First-principles data

With HSE06 hybrid DFT, we obtain for Ba on Al's site in zinc-blende AlAs (F-43m) (remark: not converged with the cell's size; not checked against measurements) an E(0/+1) - E_VBM of 0.70 eV and an E_CBM - E(0/+1) of 1.39 eV.
Calculations on N on O's site near the interface of amorphous SiO₂ on amorphous InGaZnO₄ (model 2) (1.5 Å into the a-InGaZnO₄ from interface 1) with TASK (remark: one site in one model; the glass itself may hold the carrier; the same calculation in HSE06 missed its lab check) yield a Fermi level above the amorphous InGaZnO₄ VBM at which charge states +1 and 0 have equal formation energy of 0.67 eV and a Fermi level above the amorphous InGaZnO₄ VBM at which charge states 0 and -1 have equal formation energy of 1.68 eV.